First-principles data

BH₃(ads) → BH₂(ads) + H(ads) on the Ru(101̄1) surface was studied in harmonic transition-state theory on r2SCAN+rVV10//rev-vdW-DF2 (remark: the same calculation in rev-vdW-DF2 missed its lab check on barriers), where its log10 of the forward rate coefficient in s⁻¹ at 200 °C equals 13.0, its log10 of the forward rate coefficient in s⁻¹ at 300 °C equals 13.1, its log10 of the forward rate coefficient in s⁻¹ at 400 °C equals 13.1, its log10 of the reverse rate coefficient in s⁻¹ per surface site at 300 °C, for unit coverages of the reacting species equals 7.7 and its log10 of the reactive sticking probability at 300 °C equals 0.0.
Within harmonic transition-state theory on rev-vdW-DF2, AlF₃(ads) → AlF₂(ads) + F(ads) on the Rh(111) surface (remark: this method missed its lab check on barriers) is found to have a log10 of the forward rate coefficient in s⁻¹ at 200 °C of 1.1, a log10 of the forward rate coefficient in s⁻¹ at 300 °C of 3.2, a log10 of the forward rate coefficient in s⁻¹ at 400 °C of 4.7, a log10 of the reverse rate coefficient in s⁻¹ per surface site at 300 °C, for unit coverages of the reacting species of 11.7 and a log10 of the reactive sticking probability at 300 °C of -2.2.